Computed values

| crystal | symmetry | functional | remark | result |
|---|---|---|---|---|
| Ag2IrBr4F2 | #12 | HSE06 | - | calculated minimum direct energy gap 1.02 eV |
| BaMg4AgIn2 | #166 | r2SCAN | - | absorption cross section per unit volume of a small sphere in water from 400 to 700 nm 9.8 μm²/μm³; absorption cross section per unit volume of a small sphere in water from 700 to 1350 nm 3.6 μm²/μm³ |
| Ti3Pd4As4 | #121 | r2SCAN shifted to the HSE06 gap | - | n_o(589 nm) 6.08; refractive index at 589 nm for light polarized along c 6.24 |
| C14H12O5S | P-1 | r2SCAN+rVV10 | - | electron effective mass along a 7.4 m0 |
| CrB-type YGe | - | r2SCAN | - | position of the reflectivity dip 660 nm; reflectance at the local minimum of the reflection spectrum 38 % |
| C14H24Ag2F4O4S4 | #2 | r2SCAN+rVV10 shifted to the HSE06 gap | - | refractive index at 589 nm for light polarized at 19° to a 1.70; refractive index at 589 nm at 53° to the c axis 1.74; refractive index at 589 nm in a direction 33° from the b axis 1.75 |
| La4AgSnO | #63 | r2SCAN | - | imaginary part of the interband dielectric function at 3 eV 8.2; imaginary part of the interband dielectric function at 5 eV 6.0 |
| Fe2BeP | #225 | r2SCAN | - | calculated bandgap energy 0.00 eV |
| ordered W0.25Mo0.75 | #65 | r2SCAN | - | absorption cross section per unit volume of a small sphere in water from 400 to 700 nm 9.0 μm²/μm³; absorption cross section per unit volume of a small sphere in water from 700 to 1350 nm 4.8 μm²/μm³ |
| SrMg2Ag | #63 | r2SCAN | - | minimum magnesium–silver bond distance d_min 2.89 Å; minimum strontium–silver bond distance d_min 3.21 Å |
| CoGa2TeO8 | Cmmm | r2SCAN+U | - | EFG V_zz (Co) -8.85 ×10²¹ V/m²; cobalt electric field gradient (EFG) asymmetry parameter 0.91; modulus of the cobalt nuclear quadrupole coupling e²Qq/h 89.8 MHz; frequency of the uppermost Co NQR line 17.5 MHz; EFG V_zz (Ga) 6.44 ×10²¹ V/m²; gallium electric field gradient (EFG) asymmetry parameter 0.25 |
| Ni8Zn36Ga5 | #215 | r2SCAN | metallic, and in good metals electrons carry most of the heat | B/G ratio 1.74; longitudinal wave speed c_L 5.05 km s⁻¹; transverse elastic wave velocity v_t 2.88 km s⁻¹; Debye sound velocity v_D 3.20 km s⁻¹; Debye temperature (Θ_D) 400 K; theoretical minimum κ_L 1.1 W/(m·K) |
| Sr2InF7 | #14 | HSE06 | - | calculated bandgap energy 7.47 eV |
| Cs4AuBrF2 | #139 | r2SCAN+rVV10 shifted to the HSE06 gap | - | long-wavelength refractive index 1.76; high-frequency dielectric constant ε_∞ 3.10; n(589 nm) 1.83; long-wavelength birefringence 0.014; double refraction for 589 nm light 0.018; V-number 14 |
| RbCu2UBr8 | #2 | HSE06 | - | calculated bandgap energy 0.20 eV |
| LaPtGa | Pnma | r2SCAN | - | average volume of lanthanum atoms by Bader partitioning 21.2 Å^3; average volume of platinum atoms by Bader partitioning 26.6 Å^3; average volume of gallium atoms by Bader partitioning 16.9 Å^3 |
| ordered Rb1.5K0.5AgH3 | #164 | HSE06 | - | calculated minimum direct energy gap 3.21 eV; calculated band gap including spin-orbit coupling 3.18 eV |
| BaHgSe2 | #26 | r2SCAN+rVV10 | - | average electron effective mass 0.36 m0 |
| SrV2TeO8 | C2/m | r2SCAN | - | elastic stiffness constant C46 -8.0 GPa |
| Mg2Pd6Te | #189 | r2SCAN | - | number of 4d electrons per palladium atom in filled states 9.5; Pd 4d-band center vs. E_F (occupied states) -2.61 eV; number of 5s electrons per tellurium atom in filled states 1.7; Te 5s-band center vs. E_F (occupied states) -12.43 eV; number of 5p electrons per tellurium atom in filled states 4.0; Te 5p-band center vs. E_F (occupied states) -5.16 eV |
| Ti4AuSbN2 | #187 | r2SCAN | - | ΔH_f -1.14 eV atom⁻¹ |
| K5InO4 | Pmmn | r2SCAN shifted to the HSE06 gap | - | refractive index along the a axis at 589 nm 1.73; n_b(589 nm) 1.74; refractive index at 589 nm for light polarized along c 1.71 |
| Ag7Au3Al | #156 | r2SCAN | - | N(E_F) with SOC 0.31 per eV per atom |
| Cs3CeU2Te6 | C2/m | r2SCAN+rVV10 | - | ΔH_f -1.40 eV atom⁻¹ |